| Formula | System | Functional | Remark | Vibrational frequency ν$_{min}$ of He (lowest of 3 modes, fixed host) [cm⁻¹] | Intermediate of the three vibrational eigenfrequencies of the He atom in a static host [cm⁻¹] | Highest of the three He vibrational frequencies with host atoms fixed [cm⁻¹] |
|---|---|---|---|---|---|---|
| an extra He atom in amorphous Ru50Ta50 | in one cell, at the most stable site, with nearby atoms Ta 1.98, Ta 2.13, Ta 2.56 Å away | r2SCAN | a learned potential made the glass | 407 | 449 | 593 |